{"formula": "tetragonal Sr2HFCl2", "sg": "P-4m2", "case": "substitutional selenium on the chlorine site (Se_{Cl}), 1/16 substitution", "xc": "DFT (PBEsol)", "computed largest energy gap near the Fermi level [eV]": 3.317, "computed HOMO-LUMO energy gap ΔEHL [eV]": 0.204}
{"formula": "monoclinic Al2Si2S5O", "sg": "Cm", "xc": "SevenNet-l3i5 (machine-learned potential)", "volume [Å^3/atom]": 17.9}
{"formula": "tetragonal InCuMg2S4", "sg": "I-42m", "case": "substitutional chlorine on the sulfur site (Cl_{S}), 1/16 substitution", "xc": "r2SCAN meta-GGA", "remark": "doubtful: a missing or small moment may come from starting with too little spin, or none", "ΔE_sub [eV]": 0.83}
{"formula": "rhombohedral InAu3Mg4", "sg": "R-3m", "xc": "mBEEF", "remark": "doubtful: it includes the strain energy of another functional's geometry", "enthalpy of formation [eV per atom]": -0.60}